Simulation summary

Crystal & Space group & Theory & CIELAB lightness & CIELAB a* (+ red, − green) & CIE 1976 b* coordinate & CIELAB chroma C* \\
\hline
monoclinic calcium gold scandium selenide (CaAuScSe3) & P21/m & r2SCAN meta-GGA & 64 & 0.00 & -3 & 3 \\
SrAg3Au & I4mm & r2SCAN meta-GGA & 87 & -5 & 8 & 9 \\
MgTiIrPt & I-4m2 & r2SCAN meta-GGA & 78 & 0.00 & 2 & 2 \\
rhombohedral zirconium indium sulfide (Zr2InS) & R3m & r2SCAN meta-GGA & 79 & 0.00 & 2 & 2 \\